At the r²SCAN level, YHF (F-43m) (at p = 4 GPa) shows a softest optical mode frequency at q = 0 (negative if unstable) of 324.5 cm⁻¹.

According to r²SCAN+rVV10, CoBr2 (P-3m1) has a softest optical mode frequency at q = 0 (negative if unstable) of 102.3 cm⁻¹.

At the MACE-MPA-0 (machine-learned potential) level, LiCoF4 (P2_1/c) (under uniaxial strain of -2% in the [100] direction) (remark: not the ground state) shows a softest optical mode frequency at q = 0 (negative if unstable) of 75.35 cm⁻¹.

At the vdW-DF-cx level, CdHgSSe (P3m1) shows a softest optical mode frequency at q = 0 (negative if unstable) of 25.74 cm⁻¹.

According to rVV10, W2SeTe3 (P3m1) (+3.6% biaxial strain in the (0001) plane, other dimensions held) has a softest optical mode frequency at q = 0 (negative if unstable) of 17.36 cm⁻¹.

According to vdW-DF-cx, NiAs-type NiTe (P63/mmc) (+1% biaxial strain in the (0001) plane) has a softest optical mode frequency at q = 0 (negative if unstable) of 92.38 cm⁻¹.

At the PET-OMat-S (machine-learned potential) level, TaCo7 (P4/mmm) shows a softest optical mode frequency at q = 0 (negative if unstable) of 122.8 cm⁻¹.

According to PET-OMat-S (machine-learned potential), MoWCo4 (P-6m2) has a softest optical mode frequency at q = 0 (negative if unstable) of -36.39 cm⁻¹.

According to MACE-MPA-0 (machine-learned potential), LiOsCa2O6 (Fm-3m) has a softest optical mode frequency at q = 0 (negative if unstable) of -199.5 cm⁻¹.

According to PBEsol, SnSi3 (P-4m2) (+1% biaxial strain in the (110) plane) has a softest optical mode frequency at q = 0 (negative if unstable) of 91.46 cm⁻¹.

At the PBEsol level, KLaSn2O6 (P4/mmm) shows a softest optical mode frequency at q = 0 (negative if unstable) of 39.61 cm⁻¹.

At the PBEsol level, TiNbRu2 (P4/mmm) (under uniaxial strain of -1.5% in the [110] direction) shows a softest optical mode frequency at q = 0 (negative if unstable) of 139.1 cm⁻¹.

According to r²SCAN, Ca6BiSbN2 (Fm-3m) has a softest optical mode frequency at q = 0 (negative if unstable) of 81.45 cm⁻¹.

According to PBE, PbCaCu2Se4 (P4/mmm) has a softest optical mode frequency at q = 0 (negative if unstable) of 30.68 cm⁻¹.

According to PBEsol+U+D3(BJ), ZnSnO2 (P4mm) (at p = 2 GPa) has a softest optical mode frequency at q = 0 (negative if unstable) of 147.8 cm⁻¹.

According to PBEsol, a sheet of Al2SeS (in the unit cell of Ga2SeS) has a softest optical mode frequency at q = 0 (negative if unstable) of 69.74 cm⁻¹.